compound; symmetry; functional; result
Cu2La2SrO6; I4/mmm; r2SCAN+U; "energy above the ground-state hull 9 meV per atom; mass per unit volume 6.62 g/cm³"
ScLaBaO4; I4mm; r2SCAN; mass per unit volume 5.96 g/cm³